Simulation summary

Sc4C3 (I-43d, No. 220), temperature: 300, grain: 50, mass of: C, mass: 3.0 by Boltzmann equation in r²SCAN, with C's mass set to 3 → κ_l,avg (T = 300 K, grain size 50 nm, BTE/r2SCAN, mass of one species altered) 12.21 W/mK
spinel Y2CdSe4, temperature: 300, grain: 50, mass of: Cd, mass: 24.3 by Boltzmann equation in r²SCAN+rVV10, with Cd's mass set to 24.3 → κ_l,avg (T = 300 K, grain size 50 nm, BTE/r2SCAN, mass of one species altered) 2.03 W/mK